At the DFT (r2SCAN) level, CuNi (space group P-3m1) (4 + 4 superlattice) shows a density of states N(E) averaged over approximately E<sub>F</sub> ± 0.4 eV of 0.873 states/eV per atom, an electron spin polarization in an energy window around E<sub>F</sub> of -64.44 % and a largest local spin magnetic moment μ<sub>spin</sub> of 0.762 Bohr magnetons.
At the hybrid DFT (HSE06) level, TiNb<sub>2</sub> (space group Cmcm) shows a mean atomic volume of 17.5 Å^3/atom.
According to DFT (r2SCAN), Rb<sub>2</sub>AgAuC<sub>4</sub> (space group P-4m2) (2 + 2 superlattice) has a hole effective mass (harmonic mean over directions) of 0.799 m_0.
At the AM05 level, AuCu2S2 (space group I4/mmm) shows a calculated VBM–CBM gap of 0.00 eV.
At the hybrid DFT (HSE06) level, lanthanum niobate (space group Cmc2<sub>1</sub>) shows an E<sub>f</sub> of -3.31 eV per atom.
According to hybrid DFT (HSE06), Mn2AlIn (space group P4/mmm) (remark: doubtful: it includes the strain energy of another functional's geometry) has an E<sub>f</sub> of 0.14 eV per atom.
At the PET-MAD-S 1.6 (machine-learned potential) level, TlSb<sub>2</sub> (space group P6/mmm) shows a mean atomic volume of 28.8 Å^3/atom.
At the DFT-LDA level, Cs<sub>2</sub>CAs<sub>2</sub> (space group C2/m) (remark: doubtful) shows a hole effective mass (harmonic mean over directions) of 1.181 m_0.